First-principles data

Calculations on F on Br's site in InBr3 in R-3 (in the growth that favours it most) with r2SCAN+rVV10 with HSE06 band edges (remark: further charges may be stable) yield a ΔHf (EF = E_VBM + Eg/2) of 0.27 eV.
Calculations on Cr on Zn's site in Cd4ZnS5 in R3m (in the growth that favours it most) with r2SCAN with HSE06 band edges (remark: further charges may be stable) yield a ΔHf (EF = E_VBM + Eg/2) of 0.63 eV.